At the r2SCAN level, a (010)-oriented BaYNO surface [Pca2₁] (8.4 Å thick layer) shows an IP of 2.1 eV.

According to HSE06, a (11-20)-oriented SrCuO₆I surface [P312] (5.1 Å thick layer) has an IP of 7.3 eV.

According to HSE06+D3(BJ), a sheet of Ag2RuBr6 [R-3] (2 layers) has an IP of 7.0 eV.

At the PBEsol level, the (010) surface of InGa2Al2Sb5 [Cm] (4.4 Å film) shows an IP of 5.0 eV.

At the PBEsol level, a (100)-oriented BaAg₂SnS₂Se₂ surface [C2] (4.1 Å thick layer) shows an IP of 5.7 eV.

According to SCAN, a (11-20)-oriented NaBeP surface [P-6m2] (14.6 Å thick layer) has an IP of 4.1 eV.

At the GAM level, a sheet of Ge2O3 shows an IP of 5.7 eV.

According to HSE06+D3(BJ), a freestanding sheet of Nb₃TeCl₇ [P-3m1] (layer count 1) (remark: doubtful) has an IP of 6.0 eV.